Computed values

Pb2CdTe3 (lead cadmium telluride) [Immm]; PET-OMat-S (machine-learned potential) (remark: without LO-TO splitting); highest zone-center phonon: 106 cm-1
MgCdHgTe3 (magnesium cadmium mercury telluride) [Cm], Cu_Hg defect, 1 of 6 replaced; PBEsol; substitution energy: 0.78 eV
intermetallic HfCoIn5 [P4/mmm], Hf_Co^0 defect, calculated in a cell of 28 atoms; HSE06; density of states within about 0.4 eV of the Fermi level: 0.398 states/eV per atom
K2MgSnTe4 (potassium magnesium tin telluride) [I-42m], (100) surface plane, 4.3 Å thick layer; r2SCAN; electron affinity: 3.70 eV
ordered GeS0.5Te0.5(110) slab [P21/m], 9.9 Å thick layer; r2SCAN; calculated band gap: 0.96 eV
intermetallic MnPt5 [C2/m]; PET-OMat-S (machine-learned potential) (remark: not the ground state); shear modulus (Hill average): 56.47 GPa; Young's modulus (Hill average): 152.7 GPa; Poisson's ratio (Hill average): 0.352; longitudinal speed of sound in a polycrystal: 3.643 km/s; transverse speed of sound in a polycrystal: 1.740 km/s; elastic Debye temperature: 234.7 K
intermetallic RuIr(001) slab [Pmma], 18.8 Å thick layer; r2SCAN; work function: 5.34 eV
intermetallic La3Ru2Zn9 [C2/m]; BEEF-vdW; density of states within about 0.4 eV of the Fermi level: 0.656 states/eV per atom
Mg14NiSn [Amm2], neutral Sn interstitial, 32-atom cell; PBEsol; density of states within about 0.4 eV of the Fermi level: 0.407 states/eV per atom
Fe3SnC (iron tin carbide) [Pm-3m]; r2SCAN; density of states within about 0.4 eV of the Fermi level: 0.806 states/eV per atom
intermetallic Cr5Al(110) slab [P4/mmm], 4.1 Å thick layer; PBEsol; work function: 4.86 eV
D022 NbPd3 [I4/mmm], Zn_Nb defect, 1 of 9 replaced; r2SCAN; density of states within about 0.4 eV of the Fermi level: 0.471 states/eV per atom
NiAs-type BaO(11-20) slab, 7.5 Å thick layer; HSE06; ionization potential: 2.48 eV [lab value: BaO (Fm-3m): ionisation energy = 5 eV (photoemission threshold)]
intermetallic Nb8Ir(100) slab [I4/mmm], 14.5 Å thick layer; PBEsol; work function: 3.85 eV
intermetallic TiPd, film, in (100) orientation,, with a thickness of about 11 Å; r2SCAN; density of states within about 0.2 eV of the Fermi level: 1.209 states/eV per atom
InS3Si, 2D slab; GLLB-SC; hole mass (harmonic mean over directions): 3.705 m_e
CsAu2P (cesium gold phosphide) [Cmcm], (010) surface plane, 14.4 Å thick layer; HSE06; ionization potential: 3.46 eV
Mo2C (molybdenum carbide) [P-31m]; N12-SX; density of states within about 0.4 eV of the Fermi level: 0.496 states/eV per atom
Na2ScO6I [R-3]; PBEsol; lowest optical phonon at the zone centre (negative if imaginary): 71.58 cm⁻¹
Rh8In [I4/mmm], (110) surface, 11.5 Å film; MVS; density of states within about 0.2 eV of the Fermi level: 1.679 states/eV per atom
CsRbLi4Sb2 (cesium rubidium lithium antimonide) [Pmm2], Rb_i^0 defect, calculated in a cell of 32 atoms; r2SCAN; largest shift of a host atom: 1.631 Å
intermetallic SrMgSc2Au4 [R-3m]; r2SCAN; lattice constant a: 4.697 Å; lattice constant c: 27.50 Å
MoS5SeTa2 [Cm]; rVV10; bulk modulus: 53 GPa
Ra2Na3AgSi2S8 [P2]; PET-MAD-S 1.6 (machine-learned potential); elastic Debye temperature: 234.2 K
PtTe2 (platinum telluride) [P-3m1], Ni_Pt defect, 1 of 9 replaced; PBEsol; density of states within about 0.4 eV of the Fermi level: 0.409 states/eV per atom
ZrTiCuAu3 [Imm2]; r2SCAN; volume: 17.1 Å³/atom
Mg2GeO4 [Pnma]; r2SCAN; formation energy: -2.60 eV/atom
HfVO4 (hafnium vanadium oxide) [C2/m], (100) surface plane, 6.0 Å thick layer; PBEsol; ionization potential: 4.81 eV
BaSrSi (barium strontium silicide) [Pnma]; r2SCAN; volume: 36.2 Å³/atom
HgZnSeTe [Pmn21], (100) surface, 4.3 Å film; LDA; electron affinity: 3.63 eV
As2Ga5P2Sb [C2], In_Ga defect (next to 2 As and 2 P), 1 of 15 replaced; LDA (remark: doubtful: it includes the strain energy of another functional's geometry); substitution energy: 0.29 eV
BaCuGe3 (barium copper germanide) [Fmm2]; PBEsol; calculated band gap: 0.00 eV